NaCl-type HoS(100)/cubic Ag3PO4(100) junction
functional: r2SCAN+rVV10
shortest nearest-neighbour distance across the interface: 2.15 angstrom
interface dipole Δ: -2.96 eV

trigonal TiSe2(0001)/hexagonal NaO(10-10) junction, coincidence cell 2
functional: r2SCAN+rVV10
shortest nearest-neighbour distance across the interface: 2.89 angstrom
interface dipole Δ: 2.24 eV

PuBr3-type DyCl3(021)/kesterite Cu2ZnSnS4(100) junction
functional: r2SCAN+rVV10
interface dipole Δ: 0.0522 eV

P-3m1 MgO2H2(0001) on P-3m1 CaMg2Sb2(0001)
functional: r2SCAN+rVV10 with HSE06 band edges
valence band offset ΔEv (positive if lower in CaMg2Sb2): -4.66 eV
conduction band offset ΔEc (positive if lower in CaMg2Sb2): 0.713 eV

ZrSi2 on Cd2SeTe(001)
functional: r2SCAN with HSE06 band edges
remark: this method failed a lab check: a barrier's change between two contacts on one III–V crystal; this method failed a lab check: a barrier's change between two nitrides or other such compounds on Si or Ge
φBn: 0.132 eV
φBp: 0.965 eV

monolayer phosphorene on Nb(100)
functional: r2SCAN+rVV10
remark: the sheet didn't stay whole
unrelaxed interfacial cleavage energy: 6.45 J m⁻²
interfacial spacing: 1.60 angstrom
contact work function: 3.65 eV
vacuum level change (sheet-covered minus bare surface): 0.958 eV

tetragonal CuAlSe2(103)/orthorhombic Sr2Sn(100) junction
functional: r2SCAN+rVV10
W_sep: 1.23 J m⁻²
shortest nearest-neighbour distance across the interface: 2.73 angstrom
interface dipole Δ: 3.42 eV

rhombohedral InSe(0001) with a cubic CaF2(111) overlayer, coincidence cell 2
functional: r2SCAN+rVV10 with HSE06 band edges
valence band offset ΔEv (positive if lower in InSe): -3.80 eV
conduction band offset ΔEc (positive if lower in InSe): 4.57 eV

fcc Pd(110)/cubic BAs(110)
functional: r2SCAN+rVV10 with HSE06 band edges
remark: this method failed a lab check: a barrier's change between two metals on one substrate
φBn: 1.45 eV
φBp: 0.306 eV

β-Ba2TiO4(001) with a cubic AgCl(100) overlayer
functional: r2SCAN+rVV10 with HSE06 band edges
valence band offset ΔEv (positive if lower in Ba2TiO4): 1.03 eV
conduction band offset ΔEc (positive if lower in Ba2TiO4): -2.37 eV

cubic SrO(100)/orthorhombic ScAlN2(110) [wurtzite (10-10)] junction, coincidence cell 3
functional: r2SCAN+rVV10
W_sep: 1.16 J m⁻²
shortest nearest-neighbour distance across the interface: 1.88 angstrom
interface dipole Δ: -1.75 eV

tetragonal NdOBr(001)/orthorhombic Ta3N5(001) junction
functional: r2SCAN+rVV10
W_sep: 0.340 J m⁻²
shortest nearest-neighbour distance across the interface: 3.00 angstrom
interface dipole Δ: -0.604 eV

orthorhombic ZnGeN2(100)/orthorhombic MgSiN2(100) junction
functional: r2SCAN+rVV10
W_sep: 4.42 J m⁻²
shortest nearest-neighbour distance across the interface: 1.76 angstrom
interface dipole Δ: 0.873 eV

R3m InGaZnO4(11-20) on R-3m Bi2Te2Se(0001)
functional: r2SCAN+rVV10
W_sep: 0.414 J m⁻²
shortest nearest-neighbour distance across the interface: 3.01 angstrom
interface dipole Δ: 0.556 eV

orthorhombic Ag2O3(110) with a cubic AlAs(110) overlayer
functional: r2SCAN+rVV10 with HSE06 band edges
valence band offset ΔEv (positive if lower in Ag2O3): 0.782 eV
conduction band offset ΔEc (positive if lower in Ag2O3): 1.06 eV

Au(111) in contact with SrO(001) (rock salt type)
functional: r2SCAN+rVV10 with HSE06 band edges
φBn: 3.16 eV